Computed values

compound & symmetry & system & theory & mean atomic volume [A^3/atom] \\
\hline
Cd$_{2}$PCl & R3m & under biaxial strain of +2.4% in the (0001) plane & PET-OMat-S (machine-learned potential) & 30.3 \\
Sr$_{2}$Na$_{2}$CS & P-6 & uniaxial strain ∥ [0001]: -1.5% & SevenNet-l3i5+D3(BJ) (machine-learned potential) & 20.9 \\